low-density a-InGaZnO₄ model with ρ = 4.75 g·cm⁻³, In atom (bonded to 5 O; 2.96 Å from the defect) at interstitial H (charge +1; as a hydroxyl; nearest metals In at 2.6 Å, In at 2.6 Å, In at 3.0 Å, Ga at 3.0 Å and Zn at 3.3 Å)
functional: r2SCAN
remark: not checked against measurements; a learned potential made the glass; without the cell's charged background, about 0.2 eV higher per unit of positive charge; with the core hole its sign may differ
initial-state In 1s binding-energy shift (relative to its element's mean in the defect-free film): 0.02 eV
initial-state In 1s binding-energy shift (relative to the same atom without the defect): 0.11 eV